trigonal YAlSi2(10-11) slab (#164), 16.9 Å film | DFT-HSE06 | work function 4.31 eV
hexagonal Mn3Cu4Ge2(10-10) slab (#189), 12.0 Å film | DFT-HSE06 | work function 4.21 eV
rhombohedral Ba2Pd6AlSb(11-20) slab (#166), 13.7 Å film | DFT-r2SCAN (remark: doubtful: the cells may differ in a second way, such as a distortion that only some of them made, so their differences needn't come from the stated change) | work function 3.92 eV
La3RhAu, film with its surfaces parallel to the (110) planes, about 12 Å thick (on the ordered crystal's own axes) | HSE12 | work function 2.81 eV
tetragonal SrAuZn3(100) slab (#107), 6.4 Å film | r2SCAN+SOC | work function 3.32 eV
rhombohedral Ir3Zn2(10-11) slab (#166), 4.7 Å film | DFT-r2SCAN | work function 4.90 eV
CoCu2Al4 (C2/m), (100) surface, 12.5 Å film | r2SCAN+rVV10 | work function 4.24 eV
Y3CuGa2Al3 (P-62m), (10-10) surface, 12.0 Å film | DFT-r2SCAN | work function 3.31 eV
Zr2TiAu (P4/mmm), (110) surface, 4.4 Å film | DFT-HSE06 | work function 3.96 eV
monoclinic MgBi2(100) slab (#12), 10.2 Å film | rVV10 | work function 4.33 eV
monoclinic HfTaS3Se (#6), ultrathin sheet, 2 layers | optB88-vdW (remark: doubtful) | work function 5.38 eV
orthorhombic Au4CuGa(010) slab (#65), 10.9 Å film | r2SCAN+rVV10 | work function 4.99 eV
Sc2Ir6B (Fm-3m), (111) surface, 13.8 Å film | DFT-PBEsol | work function 5.21 eV
Sc4C2F3 (P-3m1), sheet, 1 layer | DFT-r2SCAN | work function 3.68 eV
V3Te2 (I4/mmm), sheet, 1 layer | HISS+SOC | work function 4.06 eV
orthorhombic InGa2Sb3(110) slab (#20), 12.0 Å film | DFT-PBEsol | work function 4.24 eV
Ni2Sn3, film with its surfaces parallel to the (0001) planes, about 11 Å thick, with Au for the outermost Ni | DFT-r2SCAN | work function 4.28 eV
monoclinic Ca3Mg2Al7(100) slab (#12), 4.6 Å film | HSE03 | work function 3.44 eV
tetragonal ZrIn2(001) slab (#141), 20.3 Å film | DFT (LDA) | work function 4.07 eV
Pt2Pd (I4/mmm), (110) surface, 7.8 Å film | DFT-HSE06 | work function 5.46 eV
cubic YScIrNi(110) slab (#216), 4.6 Å film | DFT-HSE06 | work function 3.02 eV
Nb2RuAl3, film with its surfaces parallel to the (10-10) planes, about 13 Å thick (on the ordered crystal's own axes) | DFT-r2SCAN | work function 4.06 eV
trigonal Ni2AgIn(10-10) slab (#164), 14.6 Å film | SG4 | work function 4.06 eV
cubic IrPdCuGa(110) slab (#216), 6.3 Å film | r2SCAN+SOC | work function 4.98 eV